First-principles data

- H* + SiF* → Si* + HF* on Ir(111): harmonic transition-state theory on optB88-vdW//rev-vdW-DF2 (remark: the same calculation in rev-vdW-DF2 missed its lab check on barriers) base-10 logarithm of the per-site forward rate constant in s⁻¹ at 200 °C and unit coverages -11.2, base-10 logarithm of the per-site forward rate constant in s⁻¹ at 300 °C and unit coverages -7.0, base-10 logarithm of the per-site forward rate constant in s⁻¹ at 400 °C and unit coverages -4.0, log10 kb (s⁻¹ per site, unit coverages) at 300 °C 9.3
- the gas-phase dissociative ionization e⁻ + WCpH2 → WH2⁺ (rearranged) + Cp + 2 e⁻: ωB97M-V//ωB97X-D3(BJ) (remark: not checked against measurements; a ground state's spin is unsure) thermochemical onset at 0 K 12.64 eV
- first transition state of Ge-O bond breaking in the aqueous etching of GeO₂ by H₃PO₄ (modeled with the Ge(OH)F₂-OGe(OH)₃ cluster), 3 further explicit waters, etchant at 1 mol/L, associative path; at this point: Ge-O forms: B3LYP-D4/C-PCM d(Ge–O) for the bond to the leaving group 1.740 angstrom, imaginary-mode frequency νi (magnitude) 57 cm-1, d(Ge–O) of the forming bond 2.905 angstrom, angle between the forming bond and the leaving-group bond 79 °
- an isolated pair of neutral Ne and Pd atoms, lowest electronic state found, positive if the Pd end is positive: scalar-relativistic r2SCAN dipole moment function μ(R) at R = 1.1 Å -2.94 D, dipole moment function μ(R) at R = 1.2 Å -2.25 D, dipole moment function μ(R) at R = 1.3 Å -1.64 D, dipole moment function μ(R) at R = 1.4 Å -1.18 D, dipole moment function μ(R) at R = 1.5 Å -0.90 D, dipole moment function μ(R) at R = 1.6 Å -0.73 D
- gas-phase reaction Mo(CH2CHCH2)4 → Mo(CH2CHCH2)3 + CH2CHCH2: ωB97M-V//PBE0-D3(BJ) (remark: not checked against measurements; unsure, as CCSD(T) disagrees) heat of reaction, ΔH, at 298 K 197.2 kJ mol⁻¹
- amorphous In-Ga-O with In:Ga = 3:1, O atom (bonded to 2 In and 1 Ga; to 3 In and 1 Ga without the defect; 2.84 Å from the defect) at an O vacancy holding one H (charge -1; as H on metal; the missing O was bonded to 2 In and 1 Ga; nearest metals In at 2.0 Å, In at 2.0 Å, In at 3.4 Å, In at 3.4 Å and In at 3.5 Å): r2SCAN (remark: not checked against measurements; a learned potential made the glass; metals trap two of the electrons, and in HSE06 such forms are almost never as stable as charge +1; without the cell's charged background, about 0.2 eV higher per unit of positive charge; with the core hole its sign may differ) initial-state chemical shift of the O 1s binding energy from its mean in the defect-free film -0.18 eV, initial-state O 1s core-level shift (CLS) from the same atom's binding energy in the pristine structure -0.14 eV
- gaseous ScCp, name: (cyclopentadienyl)scandium: binary-encounter-Bethe (BEB) theory on Hartree-Fock orbitals with an ωB97M-V threshold (remark: not checked against measurements; Hartree-Fock's electronic state may differ from DFT's) total electron-impact ionization cross section Q_ion(8 eV) 1.60 Å², total electron-impact ionization cross section Q_ion(10 eV) 2.91 Å², total electron-impact ionization cross section Q_ion(12 eV) 4.32 Å², total electron-impact ionization cross section Q_ion(15 eV) 5.99 Å², total electron-impact ionization cross section Q_ion(20 eV) 8.85 Å², total electron-impact ionization cross section Q_ion(30 eV) 12.6 Å²
- bare amorphous InGaZnO4, surface Ga atom (bonded to 3 O, and to O of the adsorbate; 2.0 Å below the adsorbate-free surface's top heavy atom) beside reacted MoO2Cl2 (split into ClMoO2 (on Ga and O) and Cl (on Zn)), coverage 0.86 per nm²: PBEsol ΔSCF on r2SCAN+rVV10 geometries (remark: its lab check passed, but had no case like this; one small patch, and a learned potential made the glass; other products may be lower) ΔBE(Ga 2p3/2) vs. the substrate peak 0.63 eV
- unsupported 8-cation-layer (001) slab cleaved from ferroelectric o-HfO₂ (Pca21), uncapped film with its in-plane lattice relaxed, polar direction c, areas of the unrelaxed cut, sides named by that cut's polarization: r2SCAN+rVV10 (remark: not checked against measurements; the film left that phase as it relaxed, and what it became depends on the search) average bond distance in metal layer 1 counting from the positively polarised surface 2.048 angstrom, average bond distance in metal layer 2 counting from the positively polarised surface 2.108 angstrom, average bond distance in metal layer 3 counting from the positively polarised surface 2.112 angstrom, average bond distance in metal layer 4 counting from the positively polarised surface 2.115 angstrom, average bond distance in metal layer 5 counting from the positively polarised surface 2.115 angstrom, average bond distance in metal layer 6 counting from the positively polarised surface 2.112 angstrom
- addition channel of the gas-phase MoO₂Cl₂ + Si₂H₆ reaction leading to Mo(SiH₃O)₂Cl₂: PW6B95-D3(BJ)//ωB97X-D3(BJ) (remark: not checked against measurements) reaction enthalpy ΔHr (298 K) -170.4 kJ mol⁻¹
- dissociative electron attachment to gas-phase InF₂(NH₂) yielding F⁻ and InF(NH₂): r2SCAN-D4//ωB97X-D3(BJ) (remark: not checked against measurements) thermochemical onset at 0 K 1.23 eV
- O-site Cl dopant in amorphous InGaZnO (In/Ga/Zn = 2/3/1), fourfold oxygen site, bonds of 1.88 and 2.02 Å to Ga, 2.12 Å to Zn and 2.22 Å to In before defect formation: HSE06 (remark: a learned potential made the glass; not checked against measurements; one site in one model) E_CBM - E(−/+) -0.58 eV
- gas-phase electron-impact dissociative ionization FeH₂(CO)₄ + e⁻ → CO⁺ + FeH₂(CO)₃ + 2e⁻: ωB97M-V//ωB97X-D3(BJ) (remark: not checked against measurements) thermochemical onset at 0 K 15.97 eV
- AlCl₃ on θ = 0.5 ML O (threefold hollows, 2×1) on W(110), coverage 0.88 per nm², reacted: split into AlCl2 (on O) and Cl (on W), 1 Al-Cl bond opened: r2SCAN+rVV10 (remark: not checked against measurements; counts from the monomer, though the vapour can be largely dimers; other products may be lower) reaction energy for chemisorption from the gas, with reaction at the surface (negative = exothermic) -2.56 eV
- adsorbate-free CoSi₂(111) cut to expose an intact Si-Co-Si sandwich layer, N atom (bonded to 3 Si of the surface) of adsorbed atomic N, areal coverage of 0.91 per square nanometer: r2SCAN+rVV10 (remark: a bond of the surface opens) minimum adsorbate–substrate bond length d(N–Si) 1.79 angstrom, longest adsorbate–surface N–Si bond 1.89 angstrom, height z (z = 0 at the top heavy atom of the adsorbate-free surface) -0.2 angstrom
- amorphous Ga-Zn-O with Ga:Zn = 1:1, Ga atom (neighbours O at 1.83, 1.83 and 1.84 Å; H at 1.63 Å; nearest metal Ga at 2.79 Å; 1.63 Å from the defect) at an O vacancy holding one H (charge +1; as H on metal; the missing O was bonded to 2 Ga and 2 Zn; nearest metals Ga at 1.8 Å, Zn at 2.0 Å, Ga at 2.5 Å, Zn at 2.7 Å and Zn at 2.9 Å): LAK ΔSCF on r2SCAN geometries (remark: not checked against measurements; a learned potential made the glass; without the cell's charged background, about 0.2 eV higher per unit of positive charge) core-electron binding energy shift ΔCEBE of Ga 2p from the Ga mean in the defect-free film 0.01 eV
- an O vacancy holding one H in amorphous In-Ga-Zn oxide (In:Ga:Zn = 5:1:6), charge -1, with H bonded to In at 1.85 Å, Zn at 1.87 Å, and 2.67 Å from the nearest O: r2SCAN (remark: a learned potential made the glass; this method's wavenumbers just missed their lab check) highest-frequency H vibrational mode (harmonic) 1404 cm-1, QB(H) -0.43 e
- TS1 for Ge-Si hydrolysis of Ge(OH)₂F-SiH₃ (SiGe cluster model) in water, 3 further explicit waters, in pure water, associative path; at this point: Ge-O forms and 2 H transfers: ωB97M-V/SMD//B3LYP-D4 Wiberg bond order between the central Ge and the leaving Si 0.90, IAO net charge q(Ge) of the central atom 1.35 e, IAO partial charge of the leaving silicon atom 0.40 e, Wiberg bond order (WBO) of the forming germanium–oxygen bond 0.49
- thermal ALD of CuAl2 on Al-terminated θ-CuAl2(001) from Cu(P(CH3)3)(acac), then Al(CH3)2Cl, then H2, doses: 10 Pa for 2 s then 100 Pa for 10 s then 100 Pa for 10 s, with 5 s purges, acac: acetylacetonate: a mean-field microkinetic model on r2SCAN+rVV10//rev-vdW-DF2 (worse than guessing on published processes) (remark: this model missed its lab check; the precursor already loosens a ligand as it lands; the model has no sink for the precursor's carbon, so any that stays limits growth; saturation is unsure, as dense layers rebuild the surface; no growth of CuAl2, with solid Al2O3 favoured; that may be false, as this functional puts deposition too far uphill) net Al growth per cycle at 100 °C 0.00 atoms/nm², net Cu growth per cycle at 100 °C 0.00 atoms/nm², net Al growth per cycle at 200 °C 0.00 atoms/nm², net Cu growth per cycle at 200 °C 0.00 atoms/nm²
- amorphous In-Zn-O with In:Zn = 1:2, O atom (neighbours Zn at 2.00 Å (which has 4 O), In at 2.08 Å (5 O), In at 2.10 Å (6 O), Zn at 2.39 Å (5 O); 2.55 Å from the defect) at an O vacancy holding two H (charge 0; as two H on metals; the missing O was bonded to 2 In and 2 Zn; nearest metals Zn at 1.9 Å, In at 2.1 Å, In at 2.2 Å, Zn at 3.0 Å and Zn at 3.3 Å): LAK ΔSCF on r2SCAN geometries (remark: not checked against measurements; a learned potential made the glass) core-electron binding energy shift ΔCEBE of O 1s from the O mean in the defect-free film -0.41 eV
- gas-phase reaction NbCl4(NiPr2) → NbCl4 + NiPr2: a collision-limit estimate on CCSD(T)//PBE0-D3(BJ) (remark: not checked against measurements) upper bound on log10(k∞/s⁻¹) at 200 °C -8.5, upper bound on log10(k∞/s⁻¹) at 300 °C -3.4, upper bound on log10(k∞/s⁻¹) at 400 °C 0.1
- vacancy-compensated Nd-doped HfO₂ (monoclinic, P21/c) with 6.25% Nd on cation sites and 1.56% vacancies on O sites, in-plane lattice fixed to the polar phase's (001) plane at +2% biaxial strain, most stable orientation of this phase, one Hf₃₀Nd₂O₆₃ special quasirandom structure: r2SCAN (remark: not checked against measurements) direction-averaged clamped-strain static permittivity 18.2, clamped static ε⊥ with the long axis and the twofold axis in-plane 20.6, ⟨ε∞⟩ 4.50, ε_min^S (static, smallest principal value) 15.5, ε2^S (static, ε1^S ≤ ε2^S ≤ ε3^S, principal values) 18.5, highest principal static relative permittivity at constant strain 20.7
- carbon-doped SiGe (F-43m) with a dopant concentration of 3.7×10²⁰ atoms/cm³ (1.56% of the silicon replaced), neutral dopants periodically arranged in the ordered alloy, cell fixed to the undoped r2SCAN one, site point group -43m: r2SCAN (remark: not checked against measurements) mean NN distance dNN of C 2.113 angstrom, displacement Δr of C relative to the host lattice site 0.00 angstrom, average nearest-neighbor distance of the replaced atom in the undoped crystal 2.402 angstrom
- tetragonal (P42/nmc) HfO2 with Si on 3.12% of the cation sites and Ti on 3.12% of the cation sites, stress-free, one quasi-random Hf30SiTiO64 cell: r2SCAN+rVV10 (remark: the tetragonal cell is distorted, and is tetragonal only on average) mass density ρ 10.171 g/cm³, effective polar phonon frequency ω_eff 229 cm-1